- gaseous ReF5, name: rhenium pentafluoride: G0W0@ωB97X-D3(BJ)//ωB97X-D3(BJ) (remark: not checked against measurements) BE of occupied level 7 (levels counted from the highest, degeneracies grouped) 17.8 eV, BE of occupied level 8 (levels counted from the highest, degeneracies grouped) 18.7 eV, BE of occupied level 9 (levels counted from the highest, degeneracies grouped) 19.0 eV, BE of occupied level 10 (levels counted from the highest, degeneracies grouped) 36.1 eV, BE of occupied level 11 (levels counted from the highest, degeneracies grouped) 36.8 eV, BE of occupied level 12 (levels counted from the highest, degeneracies grouped) 38.3 eV
- gaseous SiHBr2I, name: dibromoiodosilane: G0W0@ωB97X-D3(BJ)//ωB97X-D3(BJ) BE of occupied level 7 (levels counted from the highest, degeneracies grouped) 17.6 eV
- gaseous AsMe2, name: dimethylarsenic: G0W0@ωB97X-D3(BJ)//ωB97X-D3(BJ) (remark: not checked against measurements) BE of occupied level 7 (levels counted from the highest, degeneracies grouped) 17.2 eV, BE of occupied level 8 (levels counted from the highest, degeneracies grouped) 18.2 eV, BE of occupied level 9 (levels counted from the highest, degeneracies grouped) 22.3 eV, BE of occupied level 10 (levels counted from the highest, degeneracies grouped) 23.3 eV
- gaseous GeMe3(NH2), name: aminotrimethylgermane: G0W0@ωB97X-D3(BJ)//ωB97X-D3(BJ) BE of occupied level 7 (levels counted from the highest, degeneracies grouped) 14.5 eV, BE of occupied level 8 (levels counted from the highest, degeneracies grouped) 16.0 eV, BE of occupied level 9 (levels counted from the highest, degeneracies grouped) 16.6 eV
- gaseous SiH2I2, name: diiodosilane: G0W0@ωB97X-D3(BJ)//ωB97X-D3(BJ) BE of occupied level 7 (levels counted from the highest, degeneracies grouped) 17.7 eV
- gaseous Rh(SiH3)(CO)4, name: tetracarbonyl(silyl)rhodium: G0W0@ωB97X-D3(BJ)//ωB97X-D3(BJ) (remark: not checked against measurements) BE of occupied level 7 (levels counted from the highest, degeneracies grouped) 16.1 eV, BE of occupied level 8 (levels counted from the highest, degeneracies grouped) 16.2 eV, BE of occupied level 9 (levels counted from the highest, degeneracies grouped) 16.7 eV, BE of occupied level 10 (levels counted from the highest, degeneracies grouped) 18.0 eV, BE of occupied level 11 (levels counted from the highest, degeneracies grouped) 19.3 eV, BE of occupied level 12 (levels counted from the highest, degeneracies grouped) 19.7 eV
- gaseous LaCl3(PH3), name: trichloro(phosphine)lanthanum: G0W0@ωB97X-D3(BJ)//ωB97X-D3(BJ) (remark: not checked against measurements) BE of occupied level 7 (levels counted from the highest, degeneracies grouped) 22.9 eV, BE of occupied level 8 (levels counted from the highest, degeneracies grouped) 23.4 eV, BE of occupied level 9 (levels counted from the highest, degeneracies grouped) 26.7 eV, BE of occupied level 10 (levels counted from the highest, degeneracies grouped) 26.9 eV
- gaseous Mo(CO)5(thf), name: pentacarbonyl(tetrahydrofuran)molybdenum: G0W0@ωB97X-D3(BJ)//ωB97X-D3(BJ) (remark: not checked against measurements) BE of occupied level 7 (levels counted from the highest, degeneracies grouped) 13.3 eV, BE of occupied level 8 (levels counted from the highest, degeneracies grouped) 13.4 eV, BE of occupied level 9 (levels counted from the highest, degeneracies grouped) 14.1 eV, BE of occupied level 10 (levels counted from the highest, degeneracies grouped) 14.4 eV, BE of occupied level 11 (levels counted from the highest, degeneracies grouped) 15.1 eV, BE of occupied level 12 (levels counted from the highest, degeneracies grouped) 15.2 eV
- gaseous Fe(dmbd)(CO)3, name: tricarbonyl(2,3-dimethylbutadiene)iron: G0W0@ωB97X-D3(BJ)//ωB97X-D3(BJ) (remark: not checked against measurements) BE of occupied level 7 (levels counted from the highest, degeneracies grouped) 12.7 eV, BE of occupied level 8 (levels counted from the highest, degeneracies grouped) 13.3 eV, BE of occupied level 9 (levels counted from the highest, degeneracies grouped) 13.9 eV, BE of occupied level 10 (levels counted from the highest, degeneracies grouped) 14.4 eV, BE of occupied level 11 (levels counted from the highest, degeneracies grouped) 14.5 eV, BE of occupied level 12 (levels counted from the highest, degeneracies grouped) 14.6 eV
- gaseous YCl2(OEt), name: dichloro(ethoxo)yttrium: G0W0@ωB97X-D3(BJ)//ωB97X-D3(BJ) (remark: not checked against measurements) BE of occupied level 7 (levels counted from the highest, degeneracies grouped) 14.6 eV, BE of occupied level 8 (levels counted from the highest, degeneracies grouped) 16.0 eV, BE of occupied level 9 (levels counted from the highest, degeneracies grouped) 16.5 eV, BE of occupied level 10 (levels counted from the highest, degeneracies grouped) 20.5 eV, BE of occupied level 11 (levels counted from the highest, degeneracies grouped) 23.6 eV, BE of occupied level 12 (levels counted from the highest, degeneracies grouped) 24.1 eV
- gaseous As(OH), name: hydroxoarsenic: G0W0@ωB97X-D3(BJ)//ωB97X-D3(BJ) (remark: not checked against measurements) BE of occupied level 7 (levels counted from the highest, degeneracies grouped) 16.4 eV, BE of occupied level 8 (levels counted from the highest, degeneracies grouped) 19.0 eV, BE of occupied level 9 (levels counted from the highest, degeneracies grouped) 20.2 eV, BE of occupied level 10 (levels counted from the highest, degeneracies grouped) 31.4 eV
- gaseous SiCl3I, name: trichloroiodosilane: G0W0@ωB97X-D3(BJ)//ωB97X-D3(BJ) BE of occupied level 7 (levels counted from the highest, degeneracies grouped) 15.1 eV, BE of occupied level 8 (levels counted from the highest, degeneracies grouped) 17.8 eV
- gaseous IrCl3(OH), name: trichloro(hydroxo)iridium: G0W0@ωB97X-D3(BJ)//ωB97X-D3(BJ) (remark: not checked against measurements) BE of occupied level 7 (levels counted from the highest, degeneracies grouped) 11.6 eV, BE of occupied level 8 (levels counted from the highest, degeneracies grouped) 11.9 eV, BE of occupied level 9 (levels counted from the highest, degeneracies grouped) 12.1 eV, BE of occupied level 10 (levels counted from the highest, degeneracies grouped) 12.3 eV, BE of occupied level 11 (levels counted from the highest, degeneracies grouped) 12.4 eV, BE of occupied level 12 (levels counted from the highest, degeneracies grouped) 12.9 eV
- gaseous TaCpCl4, name: tetrachloro(cyclopentadienyl)tantalum: G0W0@ωB97X-D3(BJ)//ωB97X-D3(BJ) (remark: not checked against measurements) BE of occupied level 7 (levels counted from the highest, degeneracies grouped) 13.0 eV, BE of occupied level 8 (levels counted from the highest, degeneracies grouped) 13.3 eV, BE of occupied level 9 (levels counted from the highest, degeneracies grouped) 14.7 eV, BE of occupied level 10 (levels counted from the highest, degeneracies grouped) 15.4 eV, BE of occupied level 11 (levels counted from the highest, degeneracies grouped) 15.4 eV, BE of occupied level 12 (levels counted from the highest, degeneracies grouped) 19.1 eV
- gaseous Si(vinyl)F2, name: difluoro(vinyl)silicon: G0W0@ωB97X-D3(BJ)//ωB97X-D3(BJ) (remark: not checked against measurements) BE of occupied level 7 (levels counted from the highest, degeneracies grouped) 15.7 eV, BE of occupied level 8 (levels counted from the highest, degeneracies grouped) 16.2 eV, BE of occupied level 9 (levels counted from the highest, degeneracies grouped) 16.7 eV, BE of occupied level 10 (levels counted from the highest, degeneracies grouped) 17.2 eV, BE of occupied level 11 (levels counted from the highest, degeneracies grouped) 17.5 eV, BE of occupied level 12 (levels counted from the highest, degeneracies grouped) 19.0 eV
- gaseous CoCl(CO)3, name: tricarbonylchlorocobalt: G0W0@ωB97X-D3(BJ)//ωB97X-D3(BJ) (remark: not checked against measurements; a ground state's spin is unsure) BE of occupied level 7 (levels counted from the highest, degeneracies grouped) 11.6 eV, BE of occupied level 8 (levels counted from the highest, degeneracies grouped) 12.1 eV, BE of occupied level 9 (levels counted from the highest, degeneracies grouped) 15.6 eV, BE of occupied level 10 (levels counted from the highest, degeneracies grouped) 15.9 eV, BE of occupied level 11 (levels counted from the highest, degeneracies grouped) 17.2 eV, BE of occupied level 12 (levels counted from the highest, degeneracies grouped) 17.4 eV
- gaseous YH2(NH2), name: amidodihydridoyttrium: G0W0@ωB97X-D3(BJ)//ωB97X-D3(BJ) (remark: not checked against measurements) BE of occupied level 7 (levels counted from the highest, degeneracies grouped) 32.5 eV, BE of occupied level 8 (levels counted from the highest, degeneracies grouped) 33.1 eV